[r2SCAN meta-GGA] In4GeS4 in Pa-3, #205, (111) face, outermost layer half a layer of S, subsurface 3 S: outer atoms move out from slab middle (S) = 0.03 Å
[HSE06 hybrid DFT] Ca3Zr2O7 in Cmcm, (311) surface, ending in half a plane of O over 2 Ca, half a plane of O and O, from the bulk band edges: ionization potential = 6.25 eV